DFT results

According to DFT-PBEsol, Cs2Rb2NCl [Pm] has an enthalpy of formation of -0.31 eV/atom.
According to DFT-PBEsol, InBN2 [P3m1] has an enthalpy of formation of 0.09 eV/atom.
According to PBE+D3(BJ), LiAuClI [Pmm2] has an enthalpy of formation of -0.83 eV/atom.
At the revTPSS level, Ba2ZrSnO6 [P4/mmm] (remark: doubtful: it includes the strain energy of another functional's geometry) shows an enthalpy of formation of -2.81 eV/atom.
According to DFT (r2SCAN), VNbO4 [Cmmm] (spins ferromagnetic) (remark: doubtful: it includes the strain energy of another functional's geometry) has an enthalpy of formation of -2.76 eV/atom.
According to PET-OMat-S (machine-learned potential), MnFe2Ni [C2/m] has an enthalpy of formation of 0.04 eV/atom.
At the PET-OMAD-S (machine-learned potential) level, Ga5AlN6 [P3m1] shows an enthalpy of formation of -0.76 eV/atom.
According to RPBE, Al2Re [P-3m1] has an enthalpy of formation of -0.13 eV/atom.
At the AM05 level, delta-LiV2O5 shows an enthalpy of formation of -2.40 eV/atom.
According to PET-OMAD-S (machine-learned potential), SnSi4 [R-3m] has an enthalpy of formation of 0.11 eV/atom.
At the revTPSS level, Re2MoO9 [Cmmm] (remark: doubtful: it includes the strain energy of another functional's geometry) shows an enthalpy of formation of -1.51 eV/atom.
At the DFT (LDA) level, fluorite-type SnO2 [Fm-3m] shows an enthalpy of formation of -1.79 eV/atom. As measured, SnO2 (rutile, P42/mnm) has a formation enthalpy of -138.8 kcal/mol.
At the MACE-MPA-0 (machine-learned potential) level, Ni3Ag3Sn2 [R3m] shows an enthalpy of formation of 0.08 eV/atom.
According to MACE-MPA-0 (machine-learned potential), AuAlS2 [C2/m] has an enthalpy of formation of -0.47 eV/atom.
According to DFT (r2SCAN), ordered MoSe0.25Te1.75 [P3m1] (remark: doubtful: it includes the strain energy of another functional's geometry) has an enthalpy of formation of -0.36 eV/atom.
At the r2SCAN+rVV10 level, ordered Ge0.1Si0.9 [R3m] (remark: doubtful: it includes the strain energy of another functional's geometry) shows an enthalpy of formation of 0.01 eV/atom.